Task: estimate the r2SCAN result for an In atom (bonded to 5 O; 2.82 Å from the defect) at interstitial H (charge -1; as a hydroxyl; nearest metals In at 2.5 Å, In at 2.5 Å, In at 2.6 Å, In at 2.8 Å and In at 2.8 Å) in a-In$_2$O$_3$ (remark: not checked against measurements; a learned potential made the glass; it may ionize in a larger cell; metals trap two of the electrons, and in HSE06 such forms are almost never as stable as charge +1; includes a lasting rearrangement of the glass; without the cell's charged background, about 0.2 eV higher per unit of positive charge; with the core hole its sign may differ).
Answer: initial-state In 1s binding-energy shift (relative to its element's mean in the defect-free film) -0.02 eV and initial-state In 1s binding-energy shift (relative to the same atom without the defect) 0.19 eV

Task: estimate the r2SCAN+rVV10 with PBEsol's Born charges and ε∞ result for TiO$_2$:Ta (rutile, 4 Ta_Ti and 1 V_Ti in 16 formula units) (lowest arrangement found, stress-free, space group F222, the ideal rutile cell's axes a ≤ b, single domain at 0 K and fixed strain) (remark: this method missed its lab check; the rutile cell can't hold a distortion that may lower it; functionals disagree on whether it's polar; undoped rutile TiO2 comes out much too soft).
Answer: lowest principal static permittivity 119, middle principal static permittivity 171 and highest principal static permittivity 1310

Task: estimate the scalar-relativistic r2SCAN result for an isolated pair of neutral S and In atoms (lowest electronic state found, classical scattering by the repulsive part of the potential, by centre-of-mass energy) (remark: not checked against measurements).
Answer: momentum-transfer cross section (at 100 eV) 3.99 Å², momentum-transfer cross section (at 300 eV) 2.43 Å² and momentum-transfer cross section (at 1000 eV) 1.29 Å²

Q: What does r2SCAN-D4/SMD//B3LYP-D4 give for the aqueous-phase hydrolysis of the Si-Ge linkage by water in the SiH(GeH$_3$)(SiH$_3$)-GeH$_3$ cluster representing SiGe (3 further explicit waters, in pure water, associative path) (remark: this method missed its lab check; in ωB97M-V/SMD it lies below a neighboring minimum, so is no barrier from that side)?
A: The Gibbs energy of the first transition state relative to the separated reactants (Si-O forms and 2 H transfers, 25 °C) is 99.9 kJ/mol.